RPBE run on ZB gallium(III) arsenide(110) surface, t_film = 14.1 Å finished: electron affinity = 3.98 eV [measured: electron affinity 4.07 eV (single crystal, (110) face, photoelectric threshold minus gap)]
PBE+D3(BJ) run on AlInO₃(10-10) surface [P6₃/mmc, #194], t_film = 8.5 Å finished: electron affinity = 4.29 eV